DFT (PBEsol) predicts that a neutral missing Nb atom (v_Nb) in TaNbSn (I4mm) (27-atom cell) has a density of states within about 0.4 eV of the Fermi energy of 0.587 states/eV per atom.

DFT (PBEsol) predicts that a Re substitutional on W (Re_W) in WAlO4 (Cmmm) (1 in 4) (remark: doubtful: the cells may differ in a second way, such as a distortion that only some of them made, so their differences needn't come from the stated change) has a density of states within about 0.4 eV of the Fermi energy of 0.115 states/eV per atom, a near-E_F spin polarization of 16.68 % and a maximum spin magnetic moment on a single atom of 0.379 μ_B.

r2SCAN meta-GGA gives MgZnRhO4 (Imma) a density of states within about 0.4 eV of the Fermi energy of 0.340 states/eV per atom, a near-E_F spin polarization of -67.89 % and a maximum spin magnetic moment on a single atom of 0.555 μ_B.

DFT (PBEsol) predicts that a neutral Co-on-Cr antisite in CrCo3 (P4/mmm) (32-atom cell) has a density of states within about 0.4 eV of the Fermi energy of 1.383 states/eV per atom, a near-E_F spin polarization of -20.38 %, a total spin moment m_s of the cell of 24.98 μ_B and a maximum spin magnetic moment on a single atom of 1.594 μ_B.